Simulation summary

* P (C2/m), (111) surface: r2SCAN+rVV10 surface formation energy 0.1 J m-2
* LiPbF3 (R3c), (21-31) surface: DFT (r2SCAN) surface formation energy 0.5 J m-2
* Cu2InBS4(001) surface (I-42m, No. 121): DFT (r2SCAN) surface formation energy 0.5 J m-2
* Ra5Ga6O14 (Cmc21), (112) surface: DFT (r2SCAN) (remark: may be polar) surface formation energy 0.8 J m-2
* D022 niobium trialuminide(112) surface (I4/mmm, No. 139): DFT (r2SCAN) surface formation energy 1.8 J m-2
* Sc5Ge2(11-3) surface (C2/c, No. 15): r2SCAN+rVV10 surface formation energy 1.5 J m-2
* CrB-type LaGa(010) surface (Cmcm, No. 63): DFT (r2SCAN) surface formation energy 0.6 J m-2
* V20RuSi4C7(010) surface (Cmm2, No. 35): DFT (r2SCAN) surface formation energy 2.7 J m-2